CsCeCdSe3 [Cmcm] was studied in BLYP, where its spin moment of Ce equals 1.02 μB. Within RPBE, NaCeP2Se6 [P2_1/c] is found to have a spin moment of Ce of 1.00 μB.